Compound	Method	Remark	Forward barrier Ea,fwd, referenced to the adsorbed reactant [eV]
CHCCHCCHCO(ads) → CHCCHCCH(ads) + CO(ads) on Ru(0001)	RPBE//rev-vdW-DF2	-	0.70
transfer of CO from adsorbed Mo(CO) to the Mo(321) surface, leaving a Mo adatom	rev-vdW-DF2	this method missed its lab check	0.49